Computed values

compound; symmetry; functional; result
trigonal AgScP2S6; P-31c; r2SCAN+rVV10; "bulk-to-shear modulus ratio 1.80; compressional wave velocity 4.11 km/s; v_t 2.33 km/s; v_m 2.59 km/s; Debye temperature θ_D 278 K; minimum phonon thermal conductivity 0.64 W/m·K"
orthorhombic cesium peroxide; Immm; r2SCAN+rVV10; "mean Bader charge on cesium atoms 0.80 e; mean Bader charge on oxygen atoms -0.80 e"
tetragonal TiNiIrGa; I-4m2; r2SCAN; "stiffness coefficient c11 269 GPa; stiffness coefficient c12 194 GPa; stiffness coefficient c13 175 GPa; stiffness coefficient c33 321 GPa; stiffness coefficient c44 100 GPa; stiffness coefficient c66 156 GPa"
rhombohedral Ag6ScF12; R-3; r2SCAN; "shear elastic modulus 14.7 GPa; Young's modulus E 41.0 GPa; Poisson's coefficient ν 0.39; density 5.46 g/cm³; inverse volume compressibility 62.0 GPa; elastic anisotropy (universal index) 0.33"
(N2H5)2(C2N8); P-1; r2SCAN+rVV10; "electron effective mass at 16° from the normal to the bc plane 3.3 m0; m_e* at 20° from c 5.6 m0; electron effective mass at 15° from the b axis 18 m0"
monoclinic Na3InBi2; P2_1/c; r2SCAN+rVV10; "mean Bader charge on sodium atoms 0.81 e; mean Bader charge on indium atoms 0.20 e; mean Bader charge on bismuth atoms -1.31 e"
tetragonal MnPt6Zn; P4/mmm; r2SCAN; "orbital-resolved DOS at E_F for Mn 3d (eV⁻¹ per Mn atom) 0.21; orbital-resolved DOS at E_F for Pt 5d (eV⁻¹ per Pt atom) 0.82; orbital-resolved DOS at E_F for Zn 3d (eV⁻¹ per Zn atom) 0.009"
monoclinic C21H14F2OS; P2_1; r2SCAN+rVV10 shifted to the HSE06 gap; "refractive index along the b axis at 589 nm 1.63; refractive index for 589 nm light polarised parallel to the c-axis 1.95; index of refraction for 589 nm light polarized perpendicular to the bc-plane 2.35"